Simulation summary

We ran LDA on r²SCAN+rVV10 geometries on an unsupported (010) nanosheet comprising 8 cationic layers of antipolar Pbca-Hf0.5Zr0.5O2 (Miller indices referred to a 10.0 × 5.2 × 5.1 Å cell, alternating Hf and Zr planes, clean surface) (remark: not checked against measurements) and found that its specific surface energy (mean of both faces) is 1.93 J/m^2, its ΔE_tot w.r.t. the bulk P21/c phase is 409.1 meV per cation, its polymorph energy of the bulk from which the slab was cut, measured from the monoclinic (P21/c) bulk is 26.8 meV per cation and its abs. face-to-face vacuum-level offset is 0.89 eV. When a surface Si atom (bonded to 3 Si, and to C of the adsorbate; 1.5 Å below the adsorbate-free surface's top heavy atom) beside reacted AlMe3 (split into C2H6AlF (with F from the slab, on F) and CH3 (on Si)) on silicon (100) surface in the 2×1 reconstruction with one fluorine atom bonded to each dimer atom (adsorption density 0.85 nm⁻²) is calculated with r²SCAN+rVV10 (remark: other products may be lower), the shortest Si–Si bond length is 2.35 Å, the d_max(Si–Si) is 2.41 Å and the substrate–adsorbate bond distance d(Si–C) is 1.88 Å. We ran HSE06 ΔSCF on r²SCAN+rVV10 geometries on a surface C atom (bonded to 3 H, and to C of the adsorbate; 2.0 Å below the adsorbate-free surface's top heavy atom) beside reacted hexafluorobutadiene (turned into C5H3F6 (with CH3 from the slab, on Si)) on SiO2(101) (α-cristobalite, OSiMe3: 2.4 nm⁻², OH: 2.4 nm⁻²) (adsorption density 0.61 nm⁻²) (remark: its lab check passed, but had no case like this; one of several forms of this termination; other products may be lower) and found that its binding energy Eb of the carbon 1s level with respect to the vacuum level of the surface without adsorbates (calibrated to one measured line) is 289.72 eV. We ran r2SCAN on polar orthorhombic (Pca21) HfO2 with La on 3.12% of the cation sites, Al on 3.12% of the cation sites and compensating vacancies on 1.56% of the O sites (stress-free, one quasi-random Hf30LaAlO63 cell, single domain, axis 1 the long one and 3 along the polarization as counted from fluorite) (remark: not checked against measurements) and found that its piezoelectric coefficient d33 is -2.2 pm/V, its piezoelectric coefficient d31 is -3.0 pm/V, its piezoelectric coefficient d32 is -2.5 pm/V, its piezoelectric coefficient d15 is -3.0 pm/V, its piezoelectric coefficient d24 is 5.3 pm/V and its d33,f of a substrate-clamped film along the c axis is -3.77 pm/V. We ran PBEsol on polar orthorhombic (Pca21) HfO2 with Ti on 9.38% of the cation sites (stress-free, one quasi-random Hf29Ti3O64 cell, uniform polarization reversal through the tetragonal structure) (remark: not checked against measurements; the tetragonal structure is distorted) and found that its transition-state energy for polarization switching, relative to the initial polar state is 64.1 meV per formula unit, its energy of the polarization-reversed state with respect to the starting state, for a fixed dopant arrangement is 2.6 meV per formula unit and its Psp (half the switching charge along c) is 53.7 μC/cm2. When an O atom (neighbours Ga at 1.81 Å (which has 4 O), In at 2.06 Å (5 O), In at 2.14 Å (5 O); 2.72 Å from the defect) at interstitial H (charge -1; as H on metal; nearest metals In at 1.8 Å, In at 2.0 Å, Ga at 3.0 Å, Ga at 3.0 Å and In at 3.1 Å) in glassy InGaZnO4 is calculated with LAK on r²SCAN geometries (remark: such values missed their lab check; a learned potential made the glass; usually not the lowest form at this charge; includes a lasting rearrangement of the glass), the ¹⁷O QCC (C_Q) is 5.68 MHz and the electric-field-gradient (EFG) asymmetry η is 0.48. We ran LAK on r²SCAN geometries on an In atom (neighbours O at 2.06, 2.09, 2.25 and 2.49 Å; H at 1.82 Å; nearest metal Zn at 3.28 Å; 1.82 Å from the defect) at interstitial H (charge -1; as H on metal; nearest metals In at 1.8 Å, In at 2.0 Å, Ga at 2.8 Å, Zn at 3.3 Å and Zn at 3.4 Å) in amorphous InGaZnO_x (In/Ga/Zn molar ratio 4/2/3) (remark: such values missed their lab check, which had only other elements; a learned potential made the glass; usually not the lowest form at this charge; includes a lasting rearrangement of the glass) and found that its C_Q(¹¹⁵In) is 326 MHz and its electric-field-gradient (EFG) asymmetry η is 0.65. When one Kr atom in HfSiO4 with an amorphous structure (transition-state structure in a ring of 1 Hf, 5 Si and 6 O atoms at the bottleneck of a single cell, with a closest contact of 2.58 Å (Kr–O), centered 1.86 Å from the nearest atom in the unperturbed amorphous network) is calculated with r²SCAN+rVV10 (remark: a learned potential made the glass), the Bader effective charge of krypton is 0.01 e, the largest single-atom displacement of the glass network is 0.75 Å and the deformation energy of the glass is 1.56 eV. When an O atom (bonded to 1 In and 2 Ga; 1.78 Å from the defect) at interstitial H (charge +1; as a hydroxyl; nearest metals In at 2.6 Å, In at 2.7 Å, Ga at 2.8 Å, In at 2.8 Å and Ga at 2.9 Å) in amorphous In-Ga oxide (In:Ga = 1:1) is calculated with r2SCAN (remark: such values missed their lab check; a learned potential made the glass), the ¹⁷O QCC (C_Q) is 4.23 MHz and the electric-field-gradient (EFG) asymmetry η is 0.88. When (Ti, C)-codoped rock-salt Al0.67Sc0.33N with 4.17% of the cations replaced by Ti and 4.17% of the anions by C (0 GPa, Al30Sc16Ti2C2N46 quasirandom supercell, single configuration) is calculated with r²SCAN+rVV10, the CN_eff(N) is 5.8, the average bond length lav of N is 2.103 Å, the CN_eff(C) is 5.7 and the average bond length lav of C is 2.083 Å. We ran r²SCAN+rVV10 on an unsupported (001) nanosheet comprising 6 cationic layers of antipolar Pbca-HfO2 (indexed using lattice parameters 10.0, 5.2 and 5.0 Å, applied biaxial strain of -3%, nothing adsorbed) (remark: not checked against measurements) and found that its specific surface energy (mean of both faces, relative to the equally strained crystal) is 2.25 J/m^2, its energy above the unstrained bulk P21/c phase is 696.8 meV per cation, its total energy of the uncleaved crystal at matching strain relative to that of undeformed monoclinic bulk (space group P21/c) is 124.4 meV per cation and its abs. face-to-face vacuum-level offset is 0.00 eV. When polar Pca2₁ HfO2 with cation-site Nb and anion-site N fractions of 12.5% and 6.25% respectively (fully relaxed, one Hf28Nb4O60N4 SQS, uniform switching through the tetragonal P4_2/nmc structure) is calculated with r²SCAN+rVV10 (remark: the tetragonal structure is distorted), the saddle-point volume per cation site is 33.19 Å3 and the calculated energy gap (at the transition state) is 2.97 eV. When V_Hf defect in a suspended 1T-HfS2 monolayer is calculated with HSE06 (remark: such sites, shapes and spins missed their lab check), the total spin moment, charge state +2 is 0.0 μ_B, the total spin moment, charge state +1 is 1 μ_B, the total spin moment, charge state 0 is 0.0 μ_B, the total spin moment, charge state -1 is 1 μ_B and the total spin moment, charge state -2 is 0.0 μ_B. We ran r2SCAN on the Mo_Co defect in B20 cobalt monosilicide (No. 198) (remark: not checked against measurements) and found that its relaxation volume ΔV_rel is 11.1 Å3, its solute local moment is 0.1 μ_B, its change in total magnetic moment due to the defect is 2.4 μ_B, its dE_f/dε for biaxial strain in the (001) plane, tension positive is -210 meV/% and its slope of defect formation energy vs. axial tensile strain, uniaxial stress in the [100] direction is -76 meV/%. We ran harmonic transition-state theory on rev-vdW-DF2 on the reaction Cu(acac)2* → Cu(acac)* + acac* on Al-terminated θ-CuAl2(001) (acac: acetylacetonate) (remark: this method missed its lab check on barriers; the saddle has no imaginary mode on a rigid slab; the surface itself rearranges; it probably has a faster way to split) and found that its log10 of the reactive sticking probability at 300 °C is 0.0. When subsurface interstitial O under the Si-terminated tetragonal WSi2(112) surface (the most weakly bound atom of an adsorbed layer of 4.8 O atoms/nm² (4 per cell), with the others left on the surface, most stable site 2.15 to 4.3 Å deep) is calculated with RPBE on rescaled rev-vdW-DF2 geometries (remark: the same calculation in rev-vdW-DF2 missed its lab check on pure metals), the E − E(O on surface) is 4.34 eV. We ran r²SCAN+rVV10 on the H2S/AlN(10-10) adsorption system with a bare substrate (coverage 1.08 per nm², reacted: split into SH (on Al) and H (on N), 1 S-H bond opened) and found that its E_ads,nl (nonlocal dispersion part of the adsorption energy) is -0.15 eV. When Ti-site-substituted SrTiO3 in the perovskite structure (1 Hf per 4 f.u.) (coherently strained (001) film, biaxial ε∥ = -1%, P1 symmetry) is calculated with LDA (remark: not checked against measurements; functionals give different space groups; for one orientation of the dopants), the total-energy difference (strained minus stress-free cell) is 1.5 meV per formula unit and the average in-plane stress (tensile positive) is -1.2 GPa. We ran HSE06 on r²SCAN+rVV10 geometries on a free-standing (0001) film of 2 cation layers cut from wurtzite (P63mc) ZnO (2×2 cell, with 2 × (F⁻ added on the positive face and H⁺ added on the negative face) per 36 Å² cell) (remark: not checked against measurements; sensitive to the arrangement of H; the k-mesh can miss a band edge) and found that its ionization energy (IE) of the surface toward which the polarization points is 7.54 eV, its ionisation energy at the polarisation's negative face is 5.94 eV, its EA of the positively polarized surface is 4.28 eV, its electron affinity of the negative polar surface is 2.68 eV and its calculated energy gap (counting any surface states) is 3.26 eV. We ran r2SCAN on antipolar orthorhombic Pbca Hf0.5Zr0.5O2 with a calcium cation fraction of 3.12% and a compensating oxygen-vacancy concentration of 1.56% of O sites (polar-phase (001) in-plane lattice, ε∥ = +1%, this phase in its lowest-energy epitaxial orientation, single quasirandom Zr16Hf15CaO63 supercell) (remark: not checked against measurements) and found that its film energy relative to the polar orthorhombic phase (Pca2_1) film is -15.0 meV per formula unit. When a Ga atom (neighbours O at 1.89, 1.99, 2.01 and 2.02 Å; nearest metal Ga at 3.10 Å; 2.43 Å from the defect) with the most spin in its sphere at an O vacancy holding two H (charge +1; as one H on metal and a hydroxyl; the missing O was bonded to 3 Ga; nearest metals Ga at 1.9 Å, Ga at 1.9 Å, Ga at 2.5 Å, Ga at 3.3 Å and Ga at 3.5 Å) in glassy Ga2O3 is calculated with r2SCAN (remark: not checked against measurements; a learned potential made the glass; this method's Ga and In couplings were 30 to 70% too small in two measured radicals; the isotropic part lacks core polarization; this form is never the stable one in HSE06), the ⁶⁹Ga isotropic hyperfine coupling constant is 3796 MHz, the ⁶⁹Ga principal hyperfine coupling (smallest in magnitude) is 3738 MHz, the principal value of A(⁶⁹Ga) with the second-largest magnitude is 3740 MHz and the largest-magnitude principal value of the ⁶⁹Ga hyperfine tensor is 3911 MHz. We ran r2SCAN on an O atom (bonded to 2 In and 2 Zn; to 1 In and 2 Zn without the defect; 3.39 Å from the defect) at interstitial H (charge +1; as a hydroxyl; nearest metals Zn at 2.3 Å, Zn at 2.3 Å, Zn at 2.7 Å, Zn at 2.7 Å and Ga at 2.8 Å) in amorphous In-Ga-Zn oxide (In:Ga:Zn = 2:1:3) (remark: such values missed their lab check; a learned potential made the glass) and found that its ¹⁷O QCC (C_Q) is -1.99 MHz and its electric-field-gradient (EFG) asymmetry η is 0.44. We ran binary-encounter-Bethe (BEB) theory on Hartree-Fock orbitals with an ωB97M-V threshold on gaseous HfH(NMe2)2 (name: bis(dimethylamido)hydridohafnium) (remark: not checked against measurements; Hartree-Fock's electronic state may differ from DFT's) and found that its Maxwellian electron-impact ionization rate coefficient at Te = 2 eV is 1.7e-15 m³/s, its Maxwellian electron-impact ionization rate coefficient at Te = 3 eV is 8.1e-15 m³/s, its Maxwellian electron-impact ionization rate coefficient at Te = 5 eV is 3.7e-14 m³/s and its Maxwellian electron-impact ionization rate coefficient at Te = 10 eV is 1.6e-13 m³/s. We ran HSE06 at r²SCAN's lattice on the (Mg_Zr + H_i) complex in baddeleyite (zirconia) (C1 geometry, q = -1) and found that its d(H–O) at the defect is 0.981 Å and its d(H···O) from the defect H to the closest acceptor it faces is 1.794 Å.